DFT results

With HSE06 on r²SCAN geometries, we obtain for the N monovacancy at an IDB*-type inversion domain boundary on the (10-10) plane of AlN (aluminium nitride) in P63mc, #186 (q = +1) (remark: not checked against measurements) a segregation energy (on the site nearest the fault plane, negative if bound) of -0.206 eV. With r²SCAN+rVV10, we obtain for one CH4 molecule in hydrogen-free silicon oxycarbide glass with 9 atomic percent carbon (simulated as Si42C10O64) (static geometry at the minimum-energy site of one simulation cell, centre 3.35 Å from the closest atom of the guest-free glass, closest contact H···O = 3.01 Å) (remark: the glass is a bond-switching model) a Bader charge of the molecule of 0.01 e, a longest bond length in the molecule of 1.093 Å, a largest displacement of an atom of the glass of 0.01 Å and a strain energy of the glass of 0.00 eV. Calculations on gaseous RuH(CO)4 (name: tetracarbonylhydridoruthenium) with ωB97M-V//ωB97X-D3(BJ) yield a Ru 4d share of the extra electron's orbital in the relaxed anion of 45 %, a C 2p share of the extra electron's orbital in the relaxed anion of 24 %, a O 2p share of the extra electron's orbital in the relaxed anion of 17 %, a C 2s share of the extra electron's orbital in the relaxed anion of 10 %, a share of the extra electron's orbital in the relaxed anion that lies outside the free atoms' occupied shells of 5 % and a root-mean-square radius of the extra electron's orbital in the relaxed anion of 1.8 Å. Calculations on the removal of one surface atom as SiF4(g) on silicon (100) surface, initially bare with p(2×2) buckled dimers, with 16.9 × 10¹⁴ F atoms/cm² adsorbed (1.18 nm^2 surface supercell) with HSE06//r²SCAN+rVV10 (remark: not checked against measurements; a rebuilt layer, which a real surface needn't reach; an upper bound) yield a removal energy (at the easiest site found, with any ligands taken from the surface) of 1.00 eV.